{"compound": "Dy3Os6Ni2B6", "space_group": "Fmmm", "method": "GGA-PBE", "heat of formation [eV/atom]": -0.4}
{"compound": "NaCuH2O2", "space_group": "Pm", "method": "PBE+D4", "remark": "doubtful: it includes the strain energy of another functional's geometry", "heat of formation [eV/atom]": -0.9}
{"compound": "Ag2ClI", "space_group": "R-3m", "method": "PET-OMat-S (machine-learned potential)", "heat of formation [eV/atom]": -0.4}
{"compound": "BiOCl", "space_group": "Pnma", "lab value": "BiOCl (tetragonal, P4/nmm): formation enthalpy -369 kJ/mol", "method": "PBE+D3(BJ)", "heat of formation [eV/atom]": -1.3}
{"compound": "Eu4PtGa12", "space_group": "Im-3m", "method": "PBE+U", "heat of formation [eV/atom]": -0.5}
{"compound": "NiFeTiO5", "space_group": "Amm2", "method": "GGA-PBEsol", "heat of formation [eV/atom]": -1.8}
{"compound": "HfWN2", "space_group": "Ama2", "method": "GGA-PBE", "heat of formation [eV/atom]": -1.0}
{"compound": "Al2NP", "space_group": "P3m1", "method": "DFT-LDA", "remark": "doubtful: it includes the strain energy of another functional's geometry", "heat of formation [eV/atom]": -0.7}
{"compound": "PbHf2SiO8", "space_group": "P2", "method": "GGA-PBE", "heat of formation [eV/atom]": -2.5}
{"compound": "L12 TiPt3", "space_group": "Pm-3m", "method": "GGA-PBE", "heat of formation [eV/atom]": -0.9}
{"compound": "HfZrO4", "space_group": "Cmmm", "method": "GGA-PBEsol", "heat of formation [eV/atom]": -3.6}
{"compound": "Li3AsO4", "space_group": "I4/mmm", "lab value": "Li3AsO4 (Pmn21): formation enthalpy -1702.4 kJ/mol (298 K)", "method": "GGA-PBE", "heat of formation [eV/atom]": -1.6}
{"compound": "NbHfSe2Te2", "space_group": "P2/m", "method": "GGA-PBE", "remark": "doubtful: it includes the strain energy of another functional's geometry", "heat of formation [eV/atom]": -0.8}
{"compound": "SnSi3C2Ge2", "space_group": "Cm", "method": "GGA-PBE", "remark": "doubtful: it includes the strain energy of another functional's geometry", "heat of formation [eV/atom]": 0.4}
{"compound": "Sn2Ge3C3", "space_group": "P3m1", "method": "LAK", "heat of formation [eV/atom]": 0.7}
{"compound": "CuNbO3", "space_group": "Cc", "method": "r²SCAN", "heat of formation [eV/atom]": -2.2}